Simulation summary

α-cristobalite SiO2(101) with 4.9 single silanols per nm², reaction O-VO(OiPr)2* → O-VHO(OiPr)* + Me2C=O (β-hydride elimination; following O-H* + VO(OiPr)3 → O-VO(OiPr)2* + iPrOH; the grafted V is bonded to one O of the surface), 1.63 nm² cell / r2SCAN+rVV10 / R(V-H) in the transition-state geometry, new bond: 1.67 Å / transition-state interatomic distance of the C–H bond broken in the reaction: 2.18 Å / transition-state interatomic distance of the V–O bond broken in the reaction: 2.11 Å / lower bound on the imaginary vibrational wavenumber of the transition state: 101 cm^-1